Compound & Space group & Functional & Result \\
\hline
CsMn2GeI8 & C2/m, monoclinic & r2SCAN+U+rVV10 & 5p-projected electron count per Cs site in the occupied bands 6.0; band center ε_5p − E_F of occupied Cs states -7.65 eV; 3d-projected electron count per Mn site in the occupied bands 5.2; band center ε_3d − E_F of occupied Mn states -3.97 eV; 4s-projected electron count per Ge site in the occupied bands 1.8; band center ε_4s − E_F of occupied Ge states -7.40 eV \\
Sc3PS2 & Immm & r²SCAN & mean Bader effective charge Q_B of Sc 1.67 e; mean Bader effective charge Q_B of P -1.93 e; mean Bader effective charge Q_B of S -1.54 e \\
CrMnRu2 & Amm2 & r²SCAN & volume 13 Å³ per atom \\
TiAu4Al & C2/m, monoclinic & r²SCAN & V_zz at the Ti nucleus 2.29 ×10²¹ V/m²; η_Q(Ti) 0.68; modulus of the titanium nuclear quadrupole coupling e²Qq/h 13.7 MHz; highest NQR transition frequency for Ti 2.78 MHz; V_zz at the Al nucleus -0.96 ×10²¹ V/m²; η_Q(Al) 0.69 \\